CuInZrSeS2 (Cmcm) by r²SCAN → ε_s 67.1
orthorhombic GaInS₃ (Cmc2₁) by r²SCAN and r²SCAN+rVV10 → ε_s 10.4
BiCrF6 (R-3) by r²SCAN+U and HSE06 → ε_s 9.2
rhombohedral In₂C₃N₆ (R3̄c) by r²SCAN → ε_s 8.9
BaCuV2O7 (Pnma) by r²SCAN and HSE06 → ε_s 8.9
orthorhombic In₂BaTe₂S₂ (Cccm) by r²SCAN and r²SCAN+rVV10 → ε_s 10.7
monoclinic InAu₂NiO₆ (C2/c) by r²SCAN+U and HSE06 → ε_s 11.5
monoclinic LaLiP₄O₁₂ (C2/c) by r²SCAN → ε_s 6.3